First-principles data

formula	symmetry	system	theory	theoretical band gap [eV]
Pb3Hg2S4Te	R3m	at 4 GPa	r2SCAN	0.0
Al$_{3}$Cu$_{8}$CoTi$_{4}$	P4/mmm	-	HSE06	0.0
Sn$_{3}$Si$_{2}$GeN$_{8}$	Cm	-	evGW0@PBEsol	2.1
Sc4ZrNi5	P4/mmm	+3% shear strain between [001] and [100]	PBEsol	0.0